Fe2Al in Cmcm by DFT (r2SCAN) => colour CIELAB (L*) 76, colour CIELAB (a*) 1, colour CIELAB (b*) 3, colour CIELAB (C*) 4
BaCu in P6_3/mmc by r²SCAN+rVV10 => colour CIELAB (L*) 80, colour CIELAB (a*) 4, colour CIELAB (b*) 16, colour CIELAB (C*) 16
HfZnGe2 in P4/nmm by DFT (r2SCAN) => colour CIELAB (L*) 78, colour CIELAB (a*) 2, colour CIELAB (b*) 2, colour CIELAB (C*) 3
Y2Pd2Al in Immm by DFT (r2SCAN) => colour CIELAB (L*) 80, colour CIELAB (a*) 0.00, colour CIELAB (b*) 20, colour CIELAB (C*) 20
Cu4SiP10 in R3m by DFT (r2SCAN) => colour CIELAB (L*) 71, colour CIELAB (a*) 0.00, colour CIELAB (b*) 1, colour CIELAB (C*) 1
Sc4Pd2AgZn in R-3m by DFT (r2SCAN) => colour CIELAB (L*) 65, colour CIELAB (a*) 12, colour CIELAB (b*) 9, colour CIELAB (C*) 15
Mg4Pd5Sn6 in R3m by DFT (r2SCAN) => colour CIELAB (L*) 82, colour CIELAB (a*) 3, colour CIELAB (b*) 14, colour CIELAB (C*) 15
Nb2Rh2Pd in C2/m by DFT (r2SCAN) => colour CIELAB (L*) 82, colour CIELAB (a*) 0.00, colour CIELAB (b*) 1, colour CIELAB (C*) 1
La2FeAgC in P4/mmm by DFT (r2SCAN) => colour CIELAB (L*) 76, colour CIELAB (a*) -3, colour CIELAB (b*) 1, colour CIELAB (C*) 4
ScIrIn in P-62m by DFT (r2SCAN) => colour CIELAB (L*) 73, colour CIELAB (a*) 2, colour CIELAB (b*) -4, colour CIELAB (C*) 4
V2WSi2 in P4/mbm by DFT (r2SCAN) => colour CIELAB (L*) 76, colour CIELAB (a*) 3, colour CIELAB (b*) 4, colour CIELAB (C*) 5
AmTc2O8 in P-3m1 by r²SCAN+rVV10 => colour CIELAB (L*) 48, colour CIELAB (a*) -10, colour CIELAB (b*) 2, colour CIELAB (C*) 10